Simulation summary

ScTaO4 (space group I41md) by r²SCAN -> E_f -3.46 eV atom⁻¹
Sr2Ag2Al (space group Immm, #71) by PBEsol -> softest optical mode frequency at q = 0 (negative if unstable) 82.22 1/cm, λe-ph 0.340, electronic mean free path ℓ at 300 K 7.069 nm
Mg3Pd2Ag3 (space group P-62m, #189) by r²SCAN -> mean atomic volume 17.1 Å^3/atom
TiIrGe (space group P-6m2) by PBEsol -> stiffness matrix element C13 80.89 GPa, stiffness matrix element C33 363.9 GPa, stiffness matrix element C44 63.05 GPa, direction-averaged Drude plasma frequency 5.142 eV, ab-plane unscreened plasma frequency 4.477 eV, c-axis Drude plasma frequency 6.264 eV
CsTlK2I4 (space group P2/m, #10) by HISS -> calculated Eg^dir 4.563 eV, VRH shear modulus G 5.60 GPa, isotropic Young's modulus in the Voigt–Reuss–Hill (VRH) scheme 14.50 GPa, ν_VRH 0.293, isotropic aggregate VP 2.191 km s⁻¹, transverse wave speed cT in a polycrystalline solid 1.185 km s⁻¹
LaZnSi (space group Pmmm, #47) by PBEsol (remark: without LO-TO splitting) -> highest Γ-point phonon frequency 407 1/cm
L10 IrMn, +2.25% [001] uniaxial strain, lateral dimensions fixed by PBEsol -> density of states within about 0.4 eV of the Fermi energy 1.028 states/eV per atom, ω_max(Γ) of the simulation cell 273.1 1/cm, maximum spin magnetic moment on a single atom 2.106 μ_B, strain energy Es 8.898 meV/atom, uniaxial stress σ (positive in tension) 9.495 GPa
Hf5Co (space group P4/mmm, #123) by PBEsol -> softest optical mode frequency at q = 0 (negative if unstable) 48.16 1/cm
RuGe2 (space group C2/m), -1% uniaxial strain along [100] by PBEsol -> softest optical mode frequency at q = 0 (negative if unstable) 120.6 1/cm
In5P2Bi3 (space group I-4m2, #119) by LDA -> density of states within about 0.2 eV of the Fermi energy 0.075 states/eV per atom
Ti4PdHg (space group P4/mmm, #123) by TM -> calculated band-gap energy 0.00 eV
In3Ga2Al2Sb7 (space group I-4m2, #119) by PBEsol -> mean atomic volume 31.2 Å^3/atom